At the r²SCAN level, BaP3W3 in P63/m, No. 176 shows a transport spin polarisation P_t (negative for minority spin) of 0.0 %, a min. plasma freq. over all directions of 1.43 eV, a plasma frequency maximized over polarization directions of 2.55 eV, a ρλ figure of merit of 30.8 10⁻¹⁶ Ω m², a resistivity × electron MFP, best axis of 18.5 10⁻¹⁶ Ω m² and a (ρλ)_max (worst axis) of 46.1 10⁻¹⁶ Ω m².
At the r2SCAN+rVV10 level, GaNiSi2 in P3m1, No. 156 shows a transport spin polarisation P_t (negative for minority spin) of 0.0 %, a v_F (rms) of 7.28 10⁵ m/s, a min. plasma freq. over all directions of 0.13 eV, a ρλ figure of merit of 19.5 10⁻¹⁶ Ω m², a resistivity × electron MFP, best axis of 13.0 10⁻¹⁶ Ω m² and a plasma frequency maximized over polarization directions of 5.42 eV.
According to r²SCAN, Ge3Rh4Te5 in R3, No. 146 has a transport spin polarisation P_t (negative for minority spin) of 0.0 %, a min. plasma freq. over all directions of 0.96 eV, a plasma frequency maximized over polarization directions of 0.99 eV, a ρλ figure of merit of 131.3 10⁻¹⁶ Ω m², a resistivity × electron MFP, best axis of 130.0 10⁻¹⁶ Ω m² and a (ρλ)_max (worst axis) of 131.9 10⁻¹⁶ Ω m².
At the r2SCAN+rVV10 level, Cu4KP2 in Cmmm, No. 65 shows a transport spin polarisation P_t (negative for minority spin) of 0.0 %, a v_F (rms) of 6.74 10⁵ m/s, a min. plasma freq. over all directions of 3.38 eV, a ρλ figure of merit of 14.4 10⁻¹⁶ Ω m², a resistivity × electron MFP, best axis of 11.6 10⁻¹⁶ Ω m² and a (ρλ)_max (worst axis) of 25.9 10⁻¹⁶ Ω m².
At the r²SCAN level, AlSc2Si2 in P4/mbm, No. 127 shows a transport spin polarisation P_t (negative for minority spin) of 0.0 %, a min. plasma freq. over all directions of 3.28 eV, a plasma frequency maximized over polarization directions of 3.39 eV, a ρλ figure of merit of 22.4 10⁻¹⁶ Ω m², a resistivity × electron MFP, best axis of 20.7 10⁻¹⁶ Ω m² and a (ρλ)_max (worst axis) of 23.4 10⁻¹⁶ Ω m².
At the r²SCAN level, PaRuSn in F-43m, No. 216 shows a transport spin polarisation P_t (negative for minority spin) of -37 %, a min. plasma freq. over all directions of 2.97 eV, a plasma frequency maximized over polarization directions of 2.97 eV, a ρλ figure of merit of 12.9 10⁻¹⁶ Ω m², a resistivity × electron MFP, best axis of 12.9 10⁻¹⁶ Ω m² and a (ρλ)_max (worst axis) of 12.9 10⁻¹⁶ Ω m².
According to r2SCAN+rVV10, BiPd2Te3 in P3m1, No. 156 has a transport spin polarisation P_t (negative for minority spin) of 0.0 %, a v_F (rms) of 7.64 10⁵ m/s, a min. plasma freq. over all directions of 4.09 eV, a ρλ figure of merit of 17.5 10⁻¹⁶ Ω m², a resistivity × electron MFP, best axis of 15.7 10⁻¹⁶ Ω m² and a (ρλ)_max (worst axis) of 22.7 10⁻¹⁶ Ω m².
According to r²SCAN, YPdIn2 in Cmcm has a transport spin polarisation P_t (negative for minority spin) of 0.0 %.